compound & system & functional & remark & result \\
\hline
O$_2$ as a molecular interstitial in a low-density model of amorphous InGaZnO$_4$ at 5.24 g/cm³ & E$_F$ = E$_{CBM}$, with respect to O$_2$(g), site bordering a void, geometry at charge 0: spin-triplet O$_2$, both O atoms without metal bonds & DD-PBE0 & a learned potential made the glass; not checked against measurements, and a related check on crystals missed; without dispersion; one site in one model & E^f (q = 0) 0.29 eV; E^f (q = -1) -0.26 eV; E^f (q = -2) -0.93 eV \\
CC(O)O adsorbed on Mo(321) & - & RPBE//rev-vdW-DF2 & the same calculation in rev-vdW-DF2 missed its lab check & formation energy w.r.t. CH$_4$(g) + H$_2$O(g) + H$_2$(g) 2.20 eV \\
F interstitial in amorphous In-Ga-Zn-O (In:Ga:Zn = 2:2:1) & site occupied as fluoride at defect charge -1, F shared by two In cations 2.13 and 2.14 Å away, electron chemical potential at the CBM, ½F$_2$ reference state & HSE06 & a learned potential made the glass; not checked against measurements; one site in one model & E^f (q = -1) -3.19 eV \\
SiClOC(CH3)(CHC(CH3)(O)) adsorbed on Si-terminated PtSi(011) (axes b < a < c) & - & optB88-vdW//rev-vdW-DF2 & the same calculation in rev-vdW-DF2 missed its lab check & ΔE$_{form}$ against gas-phase CH$_4$, H$_2$O, SiH$_4$, HCl and H$_2$ 1.27 eV \\
adsorbed CCHCHCCC on Ru(10$\bar{1}$1) & - & RPBE//rev-vdW-DF2 & the same calculation in rev-vdW-DF2 missed its lab check & E$_{form}$ using CH$_4$ gas and H$_2$ gas as references 7.36 eV \\
Mo(HF)N adsorbed on Mo/N-terminated β-Mo2N(001) & - & rev-vdW-DF2 & this method missed its lab check; some starts fell apart, so it may be short-lived & ΔE$_f$ [Mo(s), HF(g), NH$_3$(g), H$_2$(g) reference] 0.59 eV \\
cyclo[CH(SiI)CHCHCHCH] adsorbed on Si-terminated Mo3Si(110) & - & optB88-vdW//rev-vdW-DF2 & the same calculation in rev-vdW-DF2 missed its lab check & formation energy referenced to gas-phase HI, SiH$_4$, CH$_4$ and H$_2$ 3.60 eV \\
adsorbed RuI on Al-terminated RuAl(100) & - & RPBE//rev-vdW-DF2 & the same calculation in rev-vdW-DF2 missed its lab check & formation energy relative to Ru(s), HI(g) and H$_2$(g) -0.96 eV \\
CHCHCHC/t-WSi$_2$(112) (Si-terminated) & - & optB88-vdW//rev-vdW-DF2 & the same calculation in rev-vdW-DF2 missed its lab check & E$_{form}$ using CH$_4$ gas and H$_2$ gas as references 4.25 eV \\
adsorbed Ta(CH$_2$)(CH$_3$) on Si-terminated TaSi$_2$(10$\bar{1}$2) & - & r²SCAN+rVV10//rev-vdW-DF2 & the same calculation in rev-vdW-DF2 missed its lab check & formation energy relative to Ta(s), CH$_4$(g) and H$_2$(g) 0.76 eV \\
SiCl$_2$OCH(CH$_3$)$_2$ adspecies on the Si termination of C54 TiSi$_2$(111) & - & RPBE//rev-vdW-DF2 & the same calculation in rev-vdW-DF2 missed its lab check & ΔE$_{form}$ against gas-phase CH$_4$, H$_2$O, SiH$_4$, HCl and H$_2$ 0.45 eV \\
interstitial O in amorphous In-Ga-Zn oxide (In:Ga:Zn = 5:1:6) & at a site where it rests at charge 0 as a peroxide ion, with O bonded to Zn at 1.97 Å, Zn at 1.99 Å, and O bonded to In at 2.15 Å, In at 2.24 Å, Fermi level at the conduction band minimum, against ½O2 & HISS & a learned potential made the glass; not checked against measurements, and a related check on crystals missed; a single hole may be bound too weakly; one site in one model & E^f (q = -1) 0.53 eV \\
interstitial O in amorphous In-Ga-Zn oxide (In:Ga:Zn = 2:3:1) & at a site where it rests at charge 0 as a peroxide ion, with O bonded to In at 2.16 Å, In at 2.26 Å, and O bonded to In at 2.16 Å, In at 2.24 Å, Fermi level at the conduction band minimum, against ½O2 & DD-PBE0 & a learned potential made the glass; not checked against measurements, and a related check on crystals missed; a single hole may be bound too weakly; one site in one model & E^f (q = -1) -0.61 eV \\
substitutional N at the O site in amorphous Ga$_2$O$_3$ & O position with first-shell Ga at 1.83, 1.93, 1.95 Å in the undefected host, E$_F$ at the CB minimum, (1/2)N$_2$ and (1/2)O$_2$ as energy references & HSE06 & a learned potential made the glass; not checked against measurements, and a related check on crystals missed; one site in one model & E^f (q = +1) 6.13 eV; E^f (q = -1) 2.88 eV \\
substitutional N at the O site in amorphous In$_2$O$_3$ & O site with In nearest neighbors at 2.12, 2.12, 2.18 and 2.25 Å before doping, E$_C$ − E$_F$ = 0, energies referred to ½N$_2$ and ½O$_2$ & r2SCAN & a learned potential made the glass; not checked against measurements, and a related check on crystals missed; a single hole may be bound too weakly; one site in one model & E^f (q = 0) 5.04 eV \\
Al(CH$_3$)I adsorbed at the Al-terminated γ-TiAl(110) surface & - & rev-vdW-DF2 & this method missed its lab check & ΔE$_f$ [Al(s), CH$_4$(g), HI(g), H$_2$(g) reference] -1.74 eV \\
cyclo[CH(SiH)CHCHCHCH] adsorbed on Ni/Si-terminated NiSi(010) (axes b < a < c) & - & rev-vdW-DF2 & this method missed its lab check & formation energy w.r.t. SiH$_4$(g) + CH$_4$(g) + H$_2$(g) 3.58 eV \\
interstitial Cl in amorphous Ga-Zn oxide (Ga:Zn = 1:5) & at a site where it rests at charge -1 as a chloride ion, with Cl bonded to Zn at 2.36 Å, Zn at 2.60 Å, Zn at 2.82 Å, Fermi level at the conduction band minimum, against ½Cl2 & HISS & a learned potential made the glass; not checked against measurements; one site in one model & E^f (q = -1) -1.34 eV \\
CH3C(CH)OH adsorbed on Co/Si-terminated CoSi2(110) & - & r²SCAN+rVV10//rev-vdW-DF2 & the same calculation in rev-vdW-DF2 missed its lab check & formation energy w.r.t. CH$_4$(g) + H$_2$O(g) + H$_2$(g) 2.68 eV \\
a-Ga-Zn-O (Ga:Zn = 5:1) containing an O_i defect & at a site where it rests at charge 0 as a peroxide ion, with O bonded to Ga at 1.90 Å, Ga at 2.23 Å, Zn at 2.36 Å, and O bonded to Ga at 1.96 Å, Ga at 2.08 Å, Fermi level at the conduction band minimum, against ½O2 & HSE06 & a learned potential made the glass; not checked against measurements, and a related check on crystals missed; a single hole may be bound too weakly; one site in one model & E^f (q = -1) -0.21 eV \\
adsorbed PH on Cu(111) & - & optB88-vdW//rev-vdW-DF2 & the same calculation in rev-vdW-DF2 missed its lab check & E$_{form}$ using PH$_3$ gas and H$_2$ gas as references -0.53 eV \\
adsorbed NH$_2$N on Rh(111) & - & RPBE//rev-vdW-DF2 & the same calculation in rev-vdW-DF2 missed its lab check & E$_{form}$ using NH$_3$ gas and H$_2$ gas as references 1.74 eV \\
SiCl$_3$* on Si-terminated tetragonal MoSi$_2$(112) with F* preadsorbed at 16.9 nm⁻² & slab cell with a surface area of 1.24 nm² & rev-vdW-DF2 & this method missed its lab check on clean surfaces; the surface itself rearranges; the layer rearranges into a higher form than its reference, and a lower one may exist; may include a further rebuilding of the surface & formation energy w.r.t. HCl(g) + SiH$_4$(g) + H$_2$(g) -1.60 eV \\
interstitial H near the interface of SiO$_2$ with the ±c faces of 4H-SiC & 0.6 Å into the amorphous SiO2 from interface 1, the Si face, (0001), of 4H-SiC against SiO2, bonded to 1 Si at charge +1, bonded to 1 Si at charge -1, Fermi level at the VBM of 4H-SiC, against H2 molecules & HSE06 & one site in one model; not checked against measurements & defect formation energy E$_f$ for q = +1 -1.38 eV; defect formation energy E$_f$ for q = 0 0.00 eV; defect formation energy E$_f$ for q = -1 2.25 eV \\